When tetragonal Ca3YO4 (I4/mmm) is calculated with r²SCAN, the energy width ΔE of the transparent range above the lowest plasmon resonance is 3.33 eV, the width of the photon-energy interval showing hyperbolic behaviour is 0.00 eV, the chroma C* is 105, the CIELAB L* is 67, the CIELAB a* is 34 and the CIE b* is 99.